Simulation summary

## Ti3IrSi4 [Pm], Ga substituting for Si (site 1 of 4), 6.25% Ga
PBE results
density of states within about 0.4 eV of the Fermi level: 0.574 states/eV per atom

## RuIrO4 [Cmmm], Nb_Ir, on 1 of 4 sublattice sites
LDA results
density of states within about 0.4 eV of the Fermi level: 0.520 states/eV per atom

## AlScInN3 [P3m1], neutral Va_Al, 24-atom supercell
PBE results
mean outward shift of the defect site's first shell of neighbours: 0.146 Å
largest shift of a host atom: 0.179 Å

## InGa4Al2Sb7 [P1], Ge_Al (site 2 of 2), on 1 of 4 sublattice sites
SCAN results
remark: doubtful: it includes the strain energy of another functional's geometry
substitution energy: 1.09 eV

## TiGe2O6 [C2], (001) surface, 17.3 Å film
LDA results
remark: doubtful: it includes the strain energy of another functional's geometry
surface energy: 0.58 J/m²

## SbVS4 [P2/m], freestanding sheet, 2-layer slab
PBE+D3(BJ) results
remark: doubtful
work function: 5.62 eV

## Al5As4Sb [I-4m2], neutral Sb_i, 30-atom cell, μ_i = μ_i(pure element)
MACE-MPA-0 (machine-learned potential) results
formation energy: 3.01 eV

## Y2Sc3N5 [Immm]
PET-MAD-S 1.6 (machine-learned potential) results
remark: without LO-TO splitting
highest zone-center phonon frequency: 624 cm⁻¹

## β-cristobalite SiO2 [I-42d], (110) surface, 5.3 Å film
PBE+D3(BJ) results
electron affinity: 3.28 eV
lab value: SiO2 (phase not stated): electron affinity = 0.9 eV

## (001)-oriented Na4SnS4 surface [P-421c], d_slab = 10.4 Å
PET-OMat-S (machine-learned potential) results
surface energy: 0.34 J/m²

## Ga2BP3 [Cc], neutral Va_P (site 3 of 3), 36-atom cell, μ_i = μ_i(pure element)
PET-OMat-S (machine-learned potential) results
formation energy: 3.28 eV

## InAlO3 [R3c], neutral In vacancy, 40-atom cell, from the pure elements
MACE-MPA-0 (machine-learned potential) results
formation energy: 6.70 eV

## Cd2SnO4, (010) film, about 10 Å thick, with Zn for the outermost Cd
PBEsol results
ionization potential: 6.77 eV

## Hf4ZrTi2IrSi8 [Pm]
r2SCAN results
mean distance from Ti to its 7 nearest neighbours: 2.636 Å
mean distance from Zr to its 7 nearest neighbours: 2.747 Å

## (11-20)-oriented InAlNSb surface [P3m1], d_slab = 5.8 Å
LDA results
remark: doubtful
work function: 4.94 eV

## AuCrS2 [R-3m], neutral Va_Au, 28-atom supercell
PBE results
computed widest gap near the Fermi level: 0.753 eV
computed gap between filled and empty levels: 0.000 eV